Simulation summary

With transition-state theory on HSE06-D3(BJ)//r2SCAN+rVV10 with a ωB97M-V cluster correction, we obtain for the reaction O-Si(SiCl3)Cl2* + glycol → O-Si(SiCl3)Cl(OCH2CH2OH)* + HCl (co-reactant's ligand exchange; following O-H* + Si2Cl6 → O-Si(SiCl3)Cl2* + HCl; the grafted Si is bonded to one O of the surface; SiCl3 = trichlorosilyl) on α-cristobalite SiO2(101) with 4.9 single silanols per nm² (1.63 nm² cell) (remark: r2SCAN+rVV10 missed its lab check on barriers; a higher saddle may lie on the way) a log10 of the reaction rate per free site (s⁻¹) from the gas phase at 1 Torr and 100 °C of 3.7, a log10 of the reaction rate per free site (s⁻¹) from the gas phase at 1 Torr and 200 °C of 2.6, a log10 of the reaction rate per free site (s⁻¹) from the gas phase at 1 Torr and 300 °C of 1.9, a log10 of the reaction rate per free site (s⁻¹) from the gas phase at 1 Torr and 400 °C of 1.4, a log10(k/s⁻¹) from the adsorbed state at 100 °C of 5.5 and a log10(k/s⁻¹) from the adsorbed state at 200 °C of 6.9.

Calculations on the etch step Br2(g) → Br (held as an anion, near the surface but with no covalent bond to it) + Br (on a further Si and its neighbour Si), with the surface's Si-Si parted (the first reaction of Br2 near the Si-Si dimer bond of (*Si)2(*SiH)SiBr) on H-Si(100) surface (2×1, 1 H on each dimer atom) (1.18 nm² surface cell) with transition-state theory on HSE06-D3(BJ)//r2SCAN+rVV10 (remark: r2SCAN+rVV10 missed its lab check on barriers; another bond may react more easily) yield a log10 of the reaction rate per free site in s⁻¹ from the gas phase at 1 Torr and 25 °C of 0.9, a log10 of the reaction rate per free site in s⁻¹ from the gas phase at 1 Torr and 250 °C of 1.4, a log10 of the reaction rate per free site in s⁻¹ from the gas phase at 1 Torr and 600 °C of 1.9, a log10(k/s⁻¹) for barrier crossing from the adsorbed state at 25 °C of 4.3, a log10(k/s⁻¹) for barrier crossing from the adsorbed state at 250 °C of 7.7 and a log10(k/s⁻¹) for barrier crossing from the adsorbed state at 600 °C of 9.6.

Calculations on the etch step (*Ge)3GeH + MeOH(g) → (*Ge)3Ge(OCH3) + H2(g) (MeOH replacing H) on Ge(111) surface with each topmost Ge atom bonded to one H atom (1.25 nm² surface cell) with transition-state theory on rev-vdW-DF2//r2SCAN+rVV10 (remark: r2SCAN+rVV10 missed its lab check on barriers) yield a log10 of the reaction rate per free site in s⁻¹ from the gas phase at 1 Torr and 25 °C of -18.9, a log10 of the reaction rate per free site in s⁻¹ from the gas phase at 1 Torr and 250 °C of -10.0, a log10 of the reaction rate per free site in s⁻¹ from the gas phase at 1 Torr and 600 °C of -5.0, a log10(k/s⁻¹) for barrier crossing from the adsorbed state at 25 °C of -11.5 and a log10(k/s⁻¹) for barrier crossing from the adsorbed state at 250 °C of -1.7.